Calculated properties

ScYN2 [No. 5] by r2SCANh → calculated smallest direct gap 1.580 eV